Simulation summary

1. the reaction AlH2Br* → AlH2* + Br* on Al-terminated D023-ZrAl3(110): rev-vdW-DF2 TS Al···Br distance (bond cleavage) 2.94 angstrom, magnitude of the TS imaginary frequency with the slab atoms held fixed 49 cm⁻¹, net atomic Bader charges summed over the adsorbate in the transition state -1.19 e, E_ZPE(TS) − E_ZPE(IS) -0.03 eV